| Crystal | Case | Method | Product Ge–O bond length (shorter of the two newly formed bonds) [angstrom] | Equilibrium length of the longer new Ge-O bond in the product [angstrom] |
|---|---|---|---|---|
| hydrogen-terminated germanium (110) with one Ge-H bond per top-layer atom | etch step (*Ge)(*GeH)2GeH + N2O(g) → (*GeH)2GeH-O-*Ge + N2(g) (N2O inserting O into the Ge-Ge back bond), simulation box with 1.36 nm² in-plane area | r²SCAN+rVV10 | 1.78 | 1.80 |